First-principles data

compound  system  functional  remark  result
BP:Ge (F-43m, [Ge] = 2.7×10²¹ cm⁻³, 6.25% of the B sublattice)  neutral dopants on a regular lattice, r2SCAN cell of the dopant-free crystal, SOC off  r2SCAN  the same calculation in HSE06 missed its lab check  optical mass for the same number of electrons added to the frozen bands of the undoped host 0.443 m₀; unscreened plasma frequency ħω_p (rigid-band model of the undoped host, same electron density) 2.89 eV
P-4m2 InAlP2 doped with 1.4×10^21 cm^-3 Te on P sites (6.25% substitution)  atomically ordered alloy, neutral dopants on a regular lattice, r2SCAN cell of the dopant-free crystal, SOC off  LAK on r²SCAN geometries  the same calculation in HSE06 missed its lab check  optical mass for the same number of electrons added to the frozen bands of the undoped host 0.489 m₀; unscreened plasma frequency ħω_p (rigid-band model of the undoped host, same electron density) 1.96 eV
Si3Ge in the P-4m2 structure with 3.12% substitution of Ge by Tl (3.8×10²⁰ cm⁻³)  atomically ordered alloy, neutral dopants on a regular lattice, r2SCAN cell of the dopant-free crystal, SOC off  HSE06 on r²SCAN geometries  this method missed its lab check  optical effective mass of the undoped host at the same hole concentration in the rigid-band approximation 0.331 m₀; unscreened plasma frequency ħω_p (rigid-band model of the undoped host, same hole density) 1.25 eV
F-43m AlP containing 7.6×10²⁰ cm⁻³ of Se_P defects (3.12% of P sites)  neutral dopants on a regular lattice, r2SCAN cell of the dopant-free crystal, SOC off  LAK on r²SCAN geometries  the same calculation in HSE06 missed its lab check  optical mass for the same number of electrons added to the frozen bands of the undoped host 0.450 m₀; unscreened plasma frequency ħω_p (rigid-band model of the undoped host, same electron density) 1.53 eV
AlP (F-43m) with Te on 1.56% of the P sites (3.8×10²⁰ cm⁻³)  periodic array of neutral dopants, at the undoped r2SCAN lattice, no spin-orbit coupling  r2SCAN  the same calculation in HSE06 missed its lab check  optical mass for the same number of electrons added to the frozen bands of the undoped host 0.387 m₀; unscreened plasma frequency ħω_p (rigid-band model of the undoped host, same electron density) 1.16 eV
InAlP2 in the P-4m2 structure with 6.25% substitution of In by Zn (6.8×10²⁰ cm⁻³)  atomically ordered alloy, neutral dopants on a regular lattice, r2SCAN cell of the dopant-free crystal, SOC off  r2SCAN  the same calculation in HSE06 missed its lab check  optical effective mass of the undoped host at the same hole concentration in the rigid-band approximation 0.661 m₀; unscreened plasma frequency ħω_p (rigid-band model of the undoped host, same hole density) 1.19 eV
F-43m GaP containing 7.7×10²⁰ cm⁻³ of Te_P defects (3.12% of P sites)  neutral dopants on a regular lattice, r2SCAN cell of the dopant-free crystal, SOC off  LAK on r²SCAN geometries  the same calculation in HSE06 missed its lab check  optical mass for the same number of electrons added to the frozen bands of the undoped host 0.443 m₀; unscreened plasma frequency ħω_p (rigid-band model of the undoped host, same electron density) 1.55 eV
GaP:Si (F-43m, [Si] = 1.5×10²¹ cm⁻³, 6.25% of the Ga sublattice)  neutral dopants on a regular lattice, r2SCAN cell of the dopant-free crystal, SOC off  r2SCAN  the same calculation in HSE06 missed its lab check  optical mass for the same number of electrons added to the frozen bands of the undoped host 0.402 m₀; unscreened plasma frequency ħω_p (rigid-band model of the undoped host, same electron density) 2.30 eV